Compound; Space group; Case; Functional; A_iso(¹³C) [MHz]; Axial component b of the carbon-13 hyperfine tensor (A∥ = a + 2b) [MHz]; N↑ − N↓ in the atom's Voronoi cell [electrons]
4H-SiC; P63mc; Mg on Si's site, 4H polytype, charge +1, spin 3/2, on the quasi-cubic site of Si, about C3v symmetry, nucleus: C with 4 Si at 1.88 to 1.90 Å, 2.93 Å from the atom with the most spin, mean of 3 alike; DD-PBE0 on HSE06 geometries; 3.51; 1.98; 0.053
carbon (C); Fd-3m; point defect O_C, charge +1, spin 1/2, about C3v symmetry, nucleus: C with 4 C at 1.53 to 1.54 Å, 3.71 Å from the atom with the most spin, mean of 3 alike; DD-PBE0 on HSE06 geometries; 11.0; 1.41; 0.010